Crystal, Case, Functional, Remark, Quadrupole coupling C_Q of ¹⁷O [MHz], Field-gradient asymmetry η
amorphous InGaZnO4, "O atom (bonded to 1 In and 2 Ga; 2.76 Å from the defect) at interstitial H (charge -1; as H on metal; nearest metals Zn at 1.7 Å, Ga at 1.9 Å, In at 3.0 Å, In at 3.3 Å and Zn at 3.4 Å)", DFT (r2SCAN), such values missed their lab check; a learned potential made the glass; usually not the lowest form at this charge, 5.87, 0.30